{"compound": "Co2Al", "space_group": "P63/mmc", "system": "on the lattice of Pd2Al", "method": "DFT (r2SCAN)", "average nearest-neighbor distance ⟨dNN⟩ [Å]": 2.561, "d_avg (Co site to first-shell neighbours) [Å]": 2.769}
{"compound": "WGe2", "space_group": "I4/mmm", "system": "biaxially strained by +2.4% in the (110) plane, cell otherwise fixed", "method": "DFT (r2SCAN)", "average nearest-neighbor distance ⟨dNN⟩ [Å]": 2.700, "minimum first-shell distance around Ge [Å]": 2.696, "maximum first-shell bond length around germanium [Å]": 2.841}
{"compound": "ScSrBaSbO6", "space_group": "R3", "system": "using the BaSrScBiO6 cell parameters", "method": "hybrid DFT (HSE06)", "average nearest-neighbor distance ⟨dNN⟩ [Å]": 2.184, "mean Sb-site bond distance (CN = 6) [Å]": 2.010}
{"compound": "Ag7Ge", "space_group": "Fm-3m", "system": "biaxially strained by +1% in the (001) plane, cell otherwise fixed", "method": "DFT (r2SCAN)", "average nearest-neighbor distance ⟨dNN⟩ [Å]": 2.918, "minimum first-shell distance around Ge [Å]": 2.918, "maximum first-shell bond length around germanium [Å]": 2.933}
{"compound": "Cu2CdBaP2", "space_group": "P-3m1", "system": "using the BaMgCu2P2 cell parameters", "method": "DFT (r2SCAN)", "average nearest-neighbor distance ⟨dNN⟩ [Å]": 2.570, "mean Cd-site bond distance (CN = 12) [Å]": 2.843}
{"compound": "4H-GaSe", "system": "[11-20]–[0001] shear strain: +1.2%", "method": "HSE06+D3", "average nearest-neighbor distance ⟨dNN⟩ [Å]": 2.454, "minimum first-shell distance around Se [Å]": 2.457, "maximum first-shell bond length around selenium [Å]": 2.458}
{"compound": "MnFeCoPt", "space_group": "I-4m2", "system": "on the lattice of MnFeCoNi", "method": "DFT-PBEsol", "average nearest-neighbor distance ⟨dNN⟩ [Å]": 2.447, "mean Pt-site bond distance (CN = 12) [Å]": 2.447}
{"compound": "NaLa2TaO6", "space_group": "P21/c", "system": "+4.5% shear strain between [010] and [001]", "method": "hybrid DFT (HSE06)", "average nearest-neighbor distance ⟨dNN⟩ [Å]": 2.095, "minimum first-shell distance around O [Å]": 1.971, "maximum first-shell bond length around oxygen [Å]": 2.001}
{"compound": "PtSSe", "space_group": "P3m1", "system": "under uniaxial strain of +1% in the [11-20] direction, other dimensions fixed", "method": "r2SCAN+D3(BJ)", "average nearest-neighbor distance ⟨dNN⟩ [Å]": 2.445, "minimum first-shell distance around S [Å]": 2.407, "maximum first-shell bond length around sulfur [Å]": 2.426}
{"compound": "Al3Rh2Fe", "space_group": "P4/mmm", "system": "[100]–[001] shear strain: +5.4%", "method": "DFT (r2SCAN)", "average nearest-neighbor distance ⟨dNN⟩ [Å]": 2.469, "minimum first-shell distance around Fe [Å]": 2.424, "maximum first-shell bond length around iron [Å]": 2.503}
{"compound": "6H-ZnS", "space_group": "P63mc", "system": "-1.5% uniaxial strain along [11-20]", "method": "hybrid DFT (HSE06)", "average nearest-neighbor distance ⟨dNN⟩ [Å]": 2.338, "minimum first-shell distance around S [Å]": 2.337, "maximum first-shell bond length around sulfur [Å]": 2.348}
{"compound": "KNiO6I", "space_group": "P312", "system": "+2.4% uniaxial strain along [0001], other dimensions held", "method": "hybrid DFT (HSE06)", "average nearest-neighbor distance ⟨dNN⟩ [Å]": 1.969, "minimum first-shell distance around O [Å]": 1.865, "maximum first-shell bond length around oxygen [Å]": 1.872}
{"compound": "MgTeMoO6", "space_group": "P21212", "system": "biaxially strained by +3% in the (001) plane, cell otherwise fixed", "method": "r2SCAN+rVV10", "average nearest-neighbor distance ⟨dNN⟩ [Å]": 1.853, "minimum first-shell distance around Mo [Å]": 1.711, "maximum first-shell bond length around molybdenum [Å]": 1.882}
{"compound": "monoclinic Cu2GeS3", "system": "[001]–[010] shear strain: +3.38%", "method": "hybrid DFT (HSE06)", "average nearest-neighbor distance ⟨dNN⟩ [Å]": 2.244, "minimum first-shell distance around Ge [Å]": 2.183, "maximum first-shell bond length around germanium [Å]": 2.331}
{"compound": "IrRuO4", "space_group": "Cmmm", "system": "under uniaxial strain of +3% in the [010] direction, other dimensions fixed", "method": "DFT (r2SCAN)", "average nearest-neighbor distance ⟨dNN⟩ [Å]": 1.979, "minimum first-shell distance around Ru [Å]": 1.988, "maximum first-shell bond length around ruthenium [Å]": 1.995}
{"compound": "GeH3Cl", "space_group": "Cmc21", "system": "on the lattice of SiH3Cl", "method": "HSE06+D3", "average nearest-neighbor distance ⟨dNN⟩ [Å]": 1.651, "mean Ge-site bond distance (CN = 3) [Å]": 1.515}
{"compound": "C28H16N2", "space_group": "C2/c", "system": "[010]–[001] shear strain: +1.2%", "method": "r2SCAN+D3(BJ)", "average nearest-neighbor distance ⟨dNN⟩ [Å]": 1.162, "minimum first-shell distance around C [Å]": 1.080, "maximum first-shell bond length around carbon [Å]": 1.431}
{"compound": "Hf2ZrPb3O9", "space_group": "Cm", "system": "using the Pb3ZrTi2O9 cell parameters", "method": "DFT (r2SCAN)", "average nearest-neighbor distance ⟨dNN⟩ [Å]": 2.079, "d_avg (Hf site to first-shell neighbours) [Å]": 2.025}
{"compound": "AlAg2Ti", "space_group": "Fm-3m", "system": "using the TiCu2Al cell parameters", "method": "DFT (r2SCAN)", "average nearest-neighbor distance ⟨dNN⟩ [Å]": 2.590, "mean Ag-site bond distance (CN = 8) [Å]": 2.590}
{"compound": "C2N2Se3", "space_group": "Pnma", "system": "on the lattice of C2N2S3", "method": "r2SCAN+D3(BJ)", "average nearest-neighbor distance ⟨dNN⟩ [Å]": 1.521, "d_avg (Se site to first-shell neighbours) [Å]": 2.085}
{"compound": "LiAu3La4", "space_group": "Pmm2", "system": "using the La4Au3Zn cell parameters", "method": "DFT-PBEsol", "average nearest-neighbor distance ⟨dNN⟩ [Å]": 3.017, "mean Li-site bond distance (CN = 9) [Å]": 3.114}
{"compound": "CuAuBr6", "space_group": "R-3", "system": "biaxially strained by -3% in the (0001) plane, cell otherwise fixed", "method": "DFT (r2SCAN)", "average nearest-neighbor distance ⟨dNN⟩ [Å]": 2.522, "minimum first-shell distance around Au [Å]": 2.560, "maximum first-shell bond length around gold [Å]": 2.560}
{"compound": "AlNb2C", "space_group": "P63/mmc", "system": "using the Zr2AlC cell parameters", "method": "DFT (r2SCAN)", "average nearest-neighbor distance ⟨dNN⟩ [Å]": 2.472, "mean Nb-site bond distance (CN = 3) [Å]": 2.260}
{"compound": "TiMo4Al", "space_group": "C2/m", "system": "+1.5% uniaxial strain along [001], other dimensions held", "method": "DFT (r2SCAN)", "average nearest-neighbor distance ⟨dNN⟩ [Å]": 2.664, "minimum first-shell distance around Mo [Å]": 2.620, "maximum first-shell bond length around molybdenum [Å]": 3.276}